## one bromine atom on free-standing monolayer hexagonal BN with a Stone–Wales defect, penetration transition state, optimized defect has two distinct faces, one denoted upper
r²SCAN+rVV10 results
remark: bonds of the sheet break open; new bonds form within the sheet; the guest pulls one of the sheet's atoms from its place; the atom heals the defect
net magnetic moment: 1 μB

## O vacancy near the interface of amorphous SiO2 on single-layer MoS2, a-SiO2 side, 4.1 Å from interface 1, site with 2 Si nearest neighbors
HSE06+D3(BJ) results
remark: one site in one model
total spin magnetic moment (q = +2): 0.00 μB
closest Si–Si distance across the vacancy at charge +2: 4.64 Å

## H_i near the Si3N4/GaN interface, both polar faces of GaN, 1.0 Å from interface 1 into the amorphous Si3N4 layer, Ga-polar GaN(0001) in contact with a-Si3N4, +1 charge state bonded to 1 N, -1 charge state bonded to 1 Si
hybrid DFT (HSE06) results
remark: one site in one model; the defect moves or rebonds away from this site
total spin magnetic moment (q = 0): 1 μB
shortest bond distance from the H atom, to a neighboring H, charge state 0: 0.774 Å
partial charge of the hydrogen atom from intrinsic atomic orbitals, charge state 0: -0.01 e
maximum on-site spin moment from Hirshfeld partitioning, on Ga, charge state 0: 0.41 μB

## interstitial O in the SiO2/Si(111) interface region, 2.5 Å into the Si from interface 2, bonded to 2 Si at charge 0
hybrid DFT (HSE06) results
remark: one site in one model
total spin magnetic moment (q = 0): 0.00 μB
nearest-neighbour distance of the O atom (O–Si), q = 0: 1.615 Å
partial charge of the oxygen atom from intrinsic atomic orbitals, charge state 0: -0.92 e

## Si dangling bond (backed by three C) with added SH near the interface of Al2O3 on 4H-SiC(0001), 0.9 Å deep in 4H-SiC, interface 1, Si-face (0001) 4H-SiC/Al2O3
hybrid DFT (HSE06) results
remark: one site in one model; the passivant also bonds to other atoms; its depth differs with its charge
total spin magnetic moment (q = 0): 0.00 μB

## O vacancy near the interface of orthorhombic HfO2(100) on amorphous Al2O3, orthorhombic HfO2, 2.8 Å from interface 2, Hf CN = 4
hybrid DFT (HSE06) results
remark: one site in one model
total spin magnetic moment (q = -1): 1 μB
closest Hf–Hf distance across the vacancy at charge -1: 3.12 Å
maximum on-site spin moment from Hirshfeld partitioning, on Hf, charge state -1: 0.23 μB

## interstitial H near the interface of Al2O3 on cation-terminated In0.5Ga0.5As(001), 4.4 Å into the amorphous Al2O3 from interface 1, the upper cation-terminated (001) face of In0.5Ga0.5As against Al2O3, bonded to 1 O at charge +1, bonded to 1 Al at charge -1
hybrid DFT (HSE06) results
remark: one site in one model; its depth differs with its charge
total spin magnetic moment (q = +1): 0.00 μB
nearest-neighbour distance of the H atom (H–O), q = +1: 0.977 Å
partial charge of the hydrogen atom from intrinsic atomic orbitals, charge state +1: 0.39 e

## H interstitial near the interfaces of Hf0.5Zr0.5O2 on SiO2 on Si(001), amorphous SiO2 side, 0.7 Å from Si/SiO2 interface 1 at the upper Si(001) face, +1 charge state bonded to 2 Si, -1 state to 1 Si
hybrid DFT (HSE06) results
remark: one site in one model; its depth differs with its charge
total spin magnetic moment (q = -1): 0.00 μB
nearest-neighbour distance of the H atom (H–Si), q = -1: 1.449 Å
partial charge of the hydrogen atom from intrinsic atomic orbitals, charge state -1: -0.18 e

## an O vacancy with Mg in place of Hf beside it near the interface of amorphous HfO2 on amorphous SiO2, 0.3 Å into the amorphous HfO2 from interface 1
hybrid DFT (HSE06) results
remark: one site in one model
total spin magnetic moment (q = -1): 1 μB
maximum on-site spin moment from Hirshfeld partitioning, on Si, charge state -1: 0.49 μB

## a Si dangling bond (backed by three O) with added S near the interface of SiO2 on the polar faces of 4H-SiC, 4.6 Å into the amorphous SiO2 from interface 1, the Si face, (0001), of 4H-SiC against SiO2
hybrid DFT (HSE06) results
remark: one site in one model
total spin magnetic moment (q = 0): 1 μB
nearest-neighbour distance of the S atom (S–Si), q = 0: 2.100 Å
partial charge of the sulfur atom from intrinsic atomic orbitals, charge state 0: -0.20 e
maximum on-site spin moment from Hirshfeld partitioning, on S, charge state 0: 0.81 μB

## hydrogen interstitial near the heterointerface of an amorphous La2O3 film on amorphous HfO2, depth of 0.7 Å in amorphous La2O3 from interface 1, 1 O neighbor(s) in charge state +1, 1 Hf and 2 La neighbor(s) in charge state -1
hybrid DFT (HSE06) results
remark: one site in one model; its depth differs with its charge
total spin magnetic moment (q = +1): 0.00 μB
nearest-neighbour distance of the H atom (H–O), q = +1: 0.995 Å
partial charge of the hydrogen atom from intrinsic atomic orbitals, charge state +1: 0.35 e

## interstitial H near the interface of Al2SiO5 on GaN(0001), 1.8 Å into the amorphous Al2SiO5 from interface 1, the Ga face, (0001), of GaN against Al2SiO5, bonded to 1 O at charge +1, bonded to 1 Si at charge -1
hybrid DFT (HSE06) results
remark: one site in one model; the H stays a proton, with its electrons on the stack's own atoms
total spin magnetic moment (q = 0): 1 μB
nearest-neighbour distance of the H atom (H–O), q = 0: 0.970 Å
partial charge of the hydrogen atom from intrinsic atomic orbitals, charge state 0: 0.39 e
maximum on-site spin moment from Hirshfeld partitioning, on Ga, charge state 0: 0.39 μB